formula, space group, theory, hole mass (in the ab plane) [m_e], hole mass (along c) [m_e]
Zn3TeO6, R-3, DFT-r2SCAN, 2.9, 2.3